First-principles data

r²SCAN on HSE06 geometries predicts that a missing N atom next to Al incorporated on the B sublattice (v_N–Al_B) in h-boron nitride (at the measured lattice, charge 0, spin 1/2, about C2 symmetry, nucleus: B with 3 N at 1.44 Å, 2.47 Å from the atom with the most spin, mean of 2 alike) (remark: in a test radical the isotropic part was over 25% off the all-electron value) has an isotropic ¹¹B hyperfine coupling constant of 15.1 MHz and a ¹¹B anisotropic hyperfine constant b (A∥ = a + 2b) of 1.84 MHz.